compound, symmetry, system, method, remark, result
alpha-Al2O3, R-3c, "Y on Al's site next to interstitial O, in its lowest form at each charge", HSE06 hybrid DFT, the supercell may bias an open shell's anisotropy; not checked against measurements, "lowest diagonal component of the elastic dipole tensor in its principal axes, for charge state +1 and a Fermi level at the valence band edge (positive if it swells the crystal) 29.3 eV; P_2 (principal elastic dipole components ordered P_1 ≤ P_2 ≤ P_3, positive = expansive), q = +1, E_F = E_VBM 33.0 eV; largest elastic dipole eigenvalue at charge +1, Fermi energy at the valence-band maximum (positive if the lattice expands) 43.9 eV"
non-crystalline In-Zn oxide of metal composition In:Zn = 2:1, -, "In atom (bonded to 6 O at 2.10 to 2.23 Å), defect-free, quenched sample 3", r2SCAN meta-GGA, "such values missed their lab check, which had only other elements; a learned potential made the glass", ¹¹⁵In nuclear quadrupole coupling constant (C_Q) 172 MHz; quadrupole asymmetry parameter η 0.44
amorphous indium gallium zinc oxide with an atomic ratio of In:Ga:Zn = 2:1:3, -, "Ga atom (with a share of the trapped electrons; neighbours O at 1.85, 1.95 and 1.98 Å; nearest metal In at 2.66 Å; 2.41 Å from the defect) at interstitial H (charge -1; as a hydroxyl; nearest metals Zn at 2.4 Å, Ga at 2.4 Å, In at 2.6 Å, In at 2.8 Å and Zn at 3.0 Å)", HSE06 on r2SCAN geometries, "such values missed their lab check; a learned potential made the glass; metals trap two of the electrons, and in HSE06 such forms are almost never as stable as charge +1", ⁷¹Ga QCC (C_Q) 26.3 MHz; quadrupole asymmetry parameter η 0.79
the reaction MoO2Cl2* → MoO2Cl* + Cl* on Si-terminated tetragonal MoSi2(112) precovered with 5.6 I per nm², -, 1.24 nm² cell, harmonic transition-state theory on RPBE//rev-vdW-DF2, "the surface itself rearranges; the layer rearranges into a higher form than its reference, and a lower one may exist; the search may have missed a lower arrangement of the layer; only an estimate, as no saddle converged; may be too fast, as any rise to the separated fragments isn't counted; further bonds break past the saddle", "log10(reaction probability per collision from the gas) at 300 °C, site blocking by the layer ignored -20.3"
pristine Ni(111), -, "ordered monolayer of the amine C8H19N (R-NH2 → RNH2*, R = octyl), 3.85 molecules per nm², 1 per cell", r2SCAN+rVV10 on rev-vdW-DF2 geometries, not checked against measurements; uncertain by about 0.2 μB, "FM slab spin moment difference, coated minus uncoated -0.3 μB per molecule"
reaction Ru(dmbd)(CO)3(g) + Al(CH3)3(g) → RuAl(s) + 9/4 CHCCCH(g) + 3 CO(g) + 29/4 H2(g), -, "dmbd: 2,3-dimethylbutadiene", ωB97M-V with measured sublimation enthalpies and rev-vdW-DF2's formation energy of the solid, this method missed its lab check, enthalpy change of the reaction at 298 K 11.71 eV
"rearranged form of amorphous SiO2 with OH, then modified (added HCl: 2.8 per nm²)", -, "recoil ejection of Cl from the surface, kick along the outward normal to the Cl atom, which has no covalent bonds to the surface and lies 0.25 Å below the highest atom, 1.45 nm² cell at 0 K", r2SCAN molecular dynamics, "not checked against measurements; may be off, as the trajectory didn't conserve energy well; a learned potential made the glass", "kinetic energy left in the outward centre-of-mass motion of HCl once free of the surface, estimated for a recoil of 1.915 eV 0.03 eV"
Ge(110) with a full top-site H termination (one H per top Ge atom) after adsorbing 4.4 HCl per nm², -, 1.36 nm² cell, r2SCAN+rVV10, "a rebuilt layer, which a real surface needn't reach; from a provisional projection", "average back-bond ICOHP to Ge before surface modification (bonds that stay intact, surface Ge that receives 1 added H) -5.27 eV; mean ICOHP per intact Ge–Ge back bond in the modified surface, surface Ge carrying 1 added H -5.38 eV"
O vacancy decorated with 2 H atoms near the amorphous Hf0.5Zr0.5O2/amorphous SiO2 interface, -, 1.2 Å into the amorphous Hf0.5Zr0.5O2 from interface 1, r2SCAN meta-GGA, one site in one model; the passivant doesn't stay bonded at the defect; a nearby site is lower; a lower state of another sort isn't counted; its depth differs with its charge; the same calculation in HSE06 missed its lab check, thermodynamic charge-state transition energy (+4/+2) measured from the valence band top of amorphous Hf0.5Zr0.5O2 1.72 eV
Mo, Im-3m, "cleavage through a sheet of interstitial He in the (100) plane, 2.52 He per nm² or 1 per 4 primitive cells of the plane, neutral cell, cut between atomic planes 1.58 Å apart", r2SCAN meta-GGA, r2SCAN probably overstates the clean faces' magnetism, decohesion energy without relaxation at a separation of 0.25 Å beyond the equilibrium interplanar spacing 0.316 J/m²; decohesion energy without relaxation at a separation of 0.45 Å beyond the equilibrium interplanar spacing 0.844 J/m²; decohesion energy without relaxation at a separation of 0.65 Å beyond the equilibrium interplanar spacing 1.461 J/m²; decohesion energy without relaxation at a separation of 0.9 Å beyond the equilibrium interplanar spacing 2.228 J/m²; decohesion energy without relaxation at a separation of 1.4 Å beyond the equilibrium interplanar spacing 3.507 J/m²; decohesion energy without relaxation at a separation of 2.2 Å beyond the equilibrium interplanar spacing 4.727 J/m²
Ru(10-10) with a terrace Cl coverage of 6.5 nm⁻², -, "etch step *RuO2Cl + *Cl → RuO2Cl2(g) (the Ru is an adatom, and takes Cl from the terrace), 0.92 nm² cell", transition-state theory on r2SCAN+rVV10, not checked against measurements; a higher saddle may lie on the way; r2SCAN+rVV10's magnetism here may be an artefact; the products lie above the transition state; the saddle may be that of another motion, "base-10 logarithm of the rate constant over the barrier, in s⁻¹, at 25 °C -0.5; base-10 logarithm of the rate constant over the barrier, in s⁻¹, at 250 °C 5.1; base-10 logarithm of the rate constant over the barrier, in s⁻¹, at 600 °C 8.1"
amorphous Al2O3 between TaN(001) electrodes, -, model's 22 Al atoms bonded to five O in the amorphous Al2O3 in a stack, PBEsol on r2SCAN geometries, "atoms' shifts narrowly missed their lab check; one small model of the interface; the stack has a lower, rebuilt form; the shift's zero is unsure by a few tenths of an eV; the frozen core made Al's shifts 12% off in test molecules", "avg. initial-state Al 2p BE shift vs. the mean BE in a-Al2O3, 3–5.5 Å from the metal 0.06 eV; minimum Al 2p initial-state CLS with respect to the average line position 3–5.5 Å from the metal in a-Al2O3 -0.84 eV; maximum initial-state Al 2p binding energy minus the mean value in the amorphous Al2O3 layer 3–5.5 Å from the metal 0.62 eV"